Calculated properties

Q: What does r2SCAN+rVV10 give for the reaction Si-H + H2O → Si-OH + H2 of one molecule with one Si-H bond in hydrogenated amorphous silicon carbide (SiC:H) with 42% H (modelled as Si40C44H60) (at one 1.48 Å bond picked as typical, with the attacked Si bonded to H at 1.48, C at 1.92, C at 1.93 and C at 2.03 Å, and the leaving H to 1 Si, in the product) (remark: the glass is a bond-switching model)?
A: The attacked-Si Bader charge is 2.76 e and the Bader effective charge of the O atom originating from the molecule is -1.46 e.

Task: estimate the r2SCAN+rVV10 result for the reaction Si-N + NH3 → Si-NH2 + H-N of one molecule with one Si-N bond in Si$_4$O$_5$N$_2$ (amorphous) (at one 1.76 Å bond picked as typical, with the attacked Si bonded to 3 O and 1 N, and the leaving N to 3 Si at angles of 111° and 119° to the bond, at the transition state) (remark: a learned potential made the glass; a higher saddle may lie on the way).
Answer: attacked-Si Bader charge 3.19 e, net Bader charge on the departing N -2.12 e, Bader effective charge of the N atom originating from the molecule -1.48 e and partial charge (Bader) on the transferred H 0.51 e

Task: estimate the r2SCAN+rVV10 result for the reaction Si-N + CH3OH → Si-OCH3 + H-N of one molecule with one Si-N bond in SiN:H (amorphous, H content 20 at.%, model Si$_{44}$N$_{62}$H$_{26}$) (at one 1.74 Å bond picked as typical, with the attacked Si bonded to 1 H and 3 N, and the leaving N to 3 Si at angles of 111° and 126° to the bond, at the transition state) (remark: the glass is a bond-switching model; the attacked bond doesn't fully break).
Answer: attacked-Si Bader charge 2.99 e, net Bader charge on the departing N -2.20 e, Bader effective charge of the O atom originating from the molecule -1.28 e and partial charge (Bader) on the transferred H 0.56 e

Task: estimate the r2SCAN+rVV10 result for the reaction Si-H + HF → Si-F + H2 of one molecule with one Si-H bond in amorphous SiCN:H with a hydrogen content of 21 at.% (simulation cell Si$_{46}$N$_{32}$C$_{26}$H$_{28}$) (at one 1.48 Å bond picked for a low product, with the attacked Si bonded to 1 H and 3 N, and the leaving H to 1 Si, with the molecule beside it, before it reacts) (remark: the glass is a bond-switching model).
Answer: attacked-Si Bader charge 2.99 e, net Bader charge on the departing H -0.67 e, Bader effective charge of the F atom originating from the molecule -0.81 e and partial charge (Bader) on the transferred H 0.70 e

Task: estimate the r2SCAN+rVV10 result for the reaction Si-O + HBr → Si-Br + H-O of one molecule with one Si-O bond in amorphous organosilicate dielectric (SiCOH) averaging 0.67 methyl groups per silicon atom (simulated as Si$_{27}$C$_{18}$O$_{45}$H$_{54}$) (at one 1.63 Å bond picked for a low transition state, with the attacked Si bonded to 3 O and 1 C, and the leaving O to 2 Si at an angle of 140° to the bond, in the product) (remark: the glass is a bond-switching model).
Answer: attacked-Si Bader charge 3.02 e, net Bader charge on the departing O -1.46 e, Bader effective charge of the Br atom originating from the molecule -0.71 e and partial charge (Bader) on the transferred H 0.64 e

Task: estimate the r2SCAN+rVV10 result for the reaction Si-O + H2O → Si-OH + H-O of one molecule with one Si-O bond in HfSiO$_4$ (amorphous) (at one 1.62 Å bond picked as typical, with the attacked Si bonded to 4 O, and the leaving O to 2 Si at an angle of 140° to the bond, at the transition state) (remark: a learned potential made the glass; the highest of 2 saddles).
Answer: attacked-Si Bader charge 3.26 e, net Bader charge on the departing O -1.54 e, Bader effective charge of the O atom originating from the molecule -1.47 e and partial charge (Bader) on the transferred H 0.69 e

Q: What does r2SCAN+rVV10 give for the reaction Si-O + H2 → Si-H + H-O of one molecule with one Si-O bond in Si$_2$N$_2$O (amorphous) (at one 1.6 Å bond picked as typical, with the attacked Si bonded to 3 O and 1 N, and the leaving O to 2 Si at an angle of 145° to the bond, at the transition state) (remark: a learned potential made the glass; other bonds change too; the attacked bond doesn't fully break)?
A: The attacked-Si Bader charge is 3.16 e, the net Bader charge on the departing O is -1.52 e, the Bader charge q of the attacking H from the incoming molecule is -0.58 e and the partial charge (Bader) on the transferred H is 0.51 e.

Q: What does r2SCAN+rVV10 give for the reaction Si-H + H2S → Si-SH + H2 of one molecule with one Si-H bond in amorphous SiCN:H with a hydrogen content of 39 at.% (simulation cell Si$_{36}$N$_{22}$C$_{28}$H$_{54}$) (at one 1.5 Å bond picked as typical, with the attacked Si bonded to 1 H, 1 N and 2 C, and the leaving H to 1 Si, in the product) (remark: the glass is a bond-switching model)?
A: The attacked-Si Bader charge is 2.76 e and the Bader effective charge of the S atom originating from the molecule is -0.69 e.

Q: What does r2SCAN+rVV10 give for the reaction Si-C + NH3 → Si-NH2 + H-C of one molecule with one Si-C bond in organosilicate glass (SiCOH) with 25% of its bridges as Si-CH$_2$-Si (Si$_{32}$C$_{16}$O$_{48}$H$_{32}$ model) (at one 1.84 Å bond picked for a low product, with the attacked Si bonded to 3 O and 1 C, and the leaving C to 2 H and 2 Si at angles of 106°, 111° and 117° to the bond, before the molecule comes) (remark: the glass is a bond-switching model)?
A: The attacked-Si Bader charge is 3.15 e and the net Bader charge on the departing C is -1.39 e.

Task: estimate the r2SCAN+rVV10 result for the reaction Si-O + H2O → Si-OH + H-O of one molecule with one Si-O bond in BPSG (Si$_{28}$B$_6$P$_4$O$_{75}$ model, Si:B:P = 14:3:2) (at one 1.64 Å bond picked as typical, with the attacked Si bonded to 4 O, and the leaving O to 2 Si at an angle of 128° to the bond, in the product) (remark: the glass is a bond-switching model).
Answer: attacked-Si Bader charge 3.26 e, net Bader charge on the departing O -1.47 e, Bader effective charge of the O atom originating from the molecule -1.52 e and partial charge (Bader) on the transferred H 0.67 e

Task: estimate the r2SCAN+rVV10 result for the reaction Si-O + NH3 → Si-NH2 + H-O of one molecule with one Si-O bond in SiO$_2$ (amorphous) (at one 1.63 Å bond picked as typical, with the attacked Si bonded to 4 O, and the leaving O to 2 Si at an angle of 126° to the bond, with the molecule beside it, before it reacts) (remark: a learned potential made the glass; other bonds change too).
Answer: attacked-Si Bader charge 3.26 e, net Bader charge on the departing O -1.63 e, Bader effective charge of the N atom originating from the molecule -1.34 e and partial charge (Bader) on the transferred H 0.46 e

Task: estimate the r2SCAN+rVV10 result for the reaction Si-O + H2O → Si-OH + H-O of one molecule with one Si-O bond in amorphous carbon-doped silicon oxide (SiCOH) with a methyl/Si molar ratio of one third (represented by Si$_{30}$C$_{10}$O$_{55}$H$_{30}$) (at one 1.63 Å bond picked for a low product, with the attacked Si bonded to 3 O and 1 C, and the leaving O to 2 Si at an angle of 151° to the bond, in the product) (remark: the glass is a bond-switching model).
Answer: attacked-Si Bader charge 3.14 e, net Bader charge on the departing O -1.49 e, Bader effective charge of the O atom originating from the molecule -1.47 e and partial charge (Bader) on the transferred H 0.67 e

Q: What does r2SCAN+rVV10 give for the reaction Si-O + H2 → Si-H + H-O of one molecule with one Si-O bond in P-doped silica glass (PSG, atomic P/Si = 1/8, Si$_{32}$P$_4$O$_{74}$ supercell) (at one 1.63 Å bond picked for a low transition state, with the attacked Si bonded to 4 O, and the leaving O to 2 Si at an angle of 127° to the bond, in the product) (remark: the glass is a bond-switching model)?
A: The attacked-Si Bader charge is 3.13 e, the net Bader charge on the departing O is -1.44 e, the Bader charge q of the attacking H from the incoming molecule is -0.66 e and the partial charge (Bader) on the transferred H is 0.64 e.

Task: estimate the r2SCAN+rVV10 result for the reaction Si-CH3 + HCl → Si-Cl + CH4 of one molecule with one Si-CH3 bond in organosilica glass (SiCOH) with equimolar CH3 and Si (model composition Si$_{22}$C$_{22}$O$_{33}$H$_{66}$) (at one 1.84 Å bond picked for a low transition state, with the attacked Si bonded to 3 O and 1 C, and the leaving C to 3 H and 1 Si at angles of 111°, 111° and 112° to the bond, before the molecule comes) (remark: the glass is a bond-switching model).
Answer: attacked-Si Bader charge 3.14 e and net Bader charge on the departing C -0.73 e

Q: What does r2SCAN+rVV10 give for the reaction Si-N + H2O → Si-OH + H-N of one molecule with one Si-N bond in H-containing amorphous SiOCN (11 at.% H, simulated as Si$_{40}$O$_{40}$N$_{18}$C$_{10}$H$_{14}$) (at one 1.73 Å bond picked as typical, with the attacked Si bonded to 2 O, 1 N and 1 C, and the leaving N to 3 Si at angles of 116° and 118° to the bond, at the transition state) (remark: the glass is a bond-switching model; the attacked bond doesn't fully break; a higher saddle may lie on the way)?
A: The attacked-Si Bader charge is 3.10 e, the net Bader charge on the departing N is -2.17 e, the Bader effective charge of the O atom originating from the molecule is -1.33 e and the partial charge (Bader) on the transferred H is 0.55 e.

Q: What does r2SCAN+rVV10 give for the reaction Si-F + HCl → Si-Cl + HF of one molecule with one Si-F bond in fluorosilicate glass (SiOF) with 7% F (modelled as Si36F8O68) (at one 1.57 Å bond picked as typical, with the attacked Si bonded to 1 F and 3 O, and the leaving F to 1 Si, before the molecule comes) (remark: the glass is a bond-switching model)?
A: The attacked-Si Bader charge is 3.28 e and the net Bader charge on the departing F is -0.84 e.

Q: What does r2SCAN+rVV10 give for the reaction Si-Si + HF → Si-F + H-Si of one molecule with one Si-Si bond in hydrogenated amorphous silicon, with 10% H (modelled as H12Si108) (at one 2.36 Å bond picked as typical, with the attacked Si bonded to 4 Si, and the leaving Si to 4 Si at angles of 88°, 102° and 111° to the bond, before the molecule comes) (remark: a learned potential made the glass)?
A: The attacked-Si Bader charge is 0.00 e and the net Bader charge on the departing Si is 0.04 e.

Task: estimate the r2SCAN+rVV10 result for the reaction Si-N + HF → Si-F + H-N of one molecule with one Si-N bond in Si$_{52}$N$_{56}$H$_{16}$ model of Si-rich a-SiN:H with 13% hydrogen content (at one 1.85 Å bond picked for a low transition state, with the attacked Si bonded to 4 N, and the leaving N to 3 Si at angles of 110° and 131° to the bond, in the product) (remark: the glass is a bond-switching model; the molecule splits at another bond first).
Answer: attacked-Si Bader charge 3.15 e, net Bader charge on the departing N -2.01 e, Bader effective charge of the F atom originating from the molecule -0.89 e and partial charge (Bader) on the transferred H 0.48 e

Task: estimate the r2SCAN+rVV10 result for the reaction Si-OH + HCl → Si-Cl + H2O of one molecule with one Si-OH bond in amorphous SiO2 with one OH group to six Si (modelled as Si36O75H6) (at one 1.62 Å bond picked as typical, with the attacked Si bonded to 4 O, and the leaving O to 1 H and 1 Si at an angle of 114° to the bond, before the molecule comes) (remark: the glass is a bond-switching model).
Answer: attacked-Si Bader charge 3.25 e and net Bader charge on the departing O -1.46 e